- V₂CoNiSi₈ in #160, -1% equibiaxial strain in (0001): PBE strain normal to the (0001) plane 0.546 %
- AlB2-type YB2 in P6/mmm, -1% biaxial strain in the (0001) plane: PBE strain normal to the (0001) plane 0.480 %
- GaAlNAs in P3m1, +2% biaxial strain in the (0001) plane: PBE strain normal to the (0001) plane -1.093 %
- In₂GaN₃ in #156, -3% equibiaxial strain in (0001): PBEsol strain normal to the (0001) plane 1.966 %
- In7AlP3Sb5 in P3m1, +2.4% biaxial strain in the (0001) plane: PBEsol strain normal to the (0001) plane -1.319 %
- Mg₂TiGeO₆ in #146, -1% equibiaxial strain in (0001): LDA strain normal to the (0001) plane 0.728 %
- ordered RuGe₀.₇₅Si₀.₂₅ in #146, -2.25% equibiaxial strain in (0001): r2SCAN strain normal to the (0001) plane 1.439 %
- 2H-CuGaO2 in P63/mmc, +2% biaxial strain in the (0001) plane: PBE strain normal to the (0001) plane -0.816 %
- MgFeO₃ in #148, -2% equibiaxial strain in (0001): PBE strain normal to the (0001) plane 1.603 %
- AuSbTe₂ in #160, -0.5% equibiaxial strain in (0001): PBE strain normal to the (0001) plane 0.772 %
- Hf2NbO6 in P-3m1, -3% biaxial strain in the (0001) plane: r2SCAN strain normal to the (0001) plane 3.994 %
- RuRhCo₂ in #156, -0.75% equibiaxial strain in (0001): PBEsol strain normal to the (0001) plane 0.521 %
- Cd2HfTiO6 in R3, +2% biaxial strain in the (0001) plane: PBEsol strain normal to the (0001) plane -2.224 %
- Zr2AgC in P63/mmc, +0.5% biaxial strain in the (0001) plane: PBEsol strain normal to the (0001) plane -0.385 %
- epsilon-tantalum(III) nitride in #189, -1% equibiaxial strain in (0001): PBEsol strain normal to the (0001) plane 0.520 %
- Cs6OCl4 in R-3c, -1% biaxial strain in the (0001) plane: PBE strain normal to the (0001) plane 0.566 %
- ordered SnS₁.₂₅Se₀.₇₅ in #156, +3% equibiaxial strain in (0001): PBE+D3(BJ) strain normal to the (0001) plane -2.720 %
- Hf₆CoBi₂ in #189, -3% equibiaxial strain in (0001): PBE strain normal to the (0001) plane 3.070 %
- 8H-carborundum, -1% equibiaxial strain in (0001): PBEsol strain normal to the (0001) plane 0.215 %
- TiCrC₂ in #166, +1.6% equibiaxial strain in (0001): PBEsol strain normal to the (0001) plane -0.997 %
- Ta₄VC₅ in #166, +2% equibiaxial strain in (0001): PBE strain normal to the (0001) plane -1.512 %
- GaAl₂PAs₂ in #156, +2% equibiaxial strain in (0001): PBEsol strain normal to the (0001) plane -0.996 %
- HgPbO3 in R32, -1% biaxial strain in the (0001) plane: r2SCAN strain normal to the (0001) plane 1.274 %
- BaW₆O₁₈ in #183, +1.5% equibiaxial strain in (0001): PBEsol strain normal to the (0001) plane -0.157 %